Simulation summary

CH3CH2CH3 adsorbed on Ir(100) by detailed balance with unit sticking on r2SCAN+rVV10//rev-vdW-DF2 (remark: the same calculation in rev-vdW-DF2 missed its lab check on binding energies) -> log10 of the desorption rate constant in s⁻¹ (200 °C) 9.3, log10 of the desorption rate constant in s⁻¹ (300 °C) 10.2, log10 of the desorption rate constant in s⁻¹ (400 °C) 10.9